First-principles data

| formula | symmetry | system | method | remark | work function [eV] |
|---|---|---|---|---|---|
| Sr-Zn-In-Sn compound SrZnIn2Sn | I4mm, #107 | (100) surface plane, 9.5 Å thick film | HSE12s | - | 3.93 |
| Pd-Au compound Pd5Au7 | C2/m, #12 | (100) surface plane, 19.3 Å thick film | r2SCAN+SOC | - | 5.19 |
| Ru-Rh-Co compound RuRh2Co | P4/mmm, #123 | (110) surface plane, 5.6 Å thick film | DFT-PBEsol | - | 5.00 |
| Au-In-Sn-Bi compound Au2In2SnBi | R3m, #160 | (11-20) surface plane, 4.6 Å thick film | DFT-r2SCAN | doubtful | 4.25 |
| Ti-Ta-Mn-Ir compound TiTaMnIr | - | (110)-oriented slab, around 9 angstroms thick, outermost iridium swapped out for palladium | DFT (LDA) | - | 4.70 |
| ScPd4As2 (scandium palladium arsenide) | P4_2/mnm, #136 | (001) surface plane, 6.0 Å thick film | DFT (LDA) | - | 4.57 |
| Cu4As (copper arsenide) | I4/m, #87 | (110) surface plane, 12.3 Å thick film | DFT (LDA) | - | 4.52 |
| Ta-W-Ru compound Ta5W4Ru | P4/mmm, #123 | (110) surface plane, 6.8 Å thick film | DFT-r2SCAN | - | 4.84 |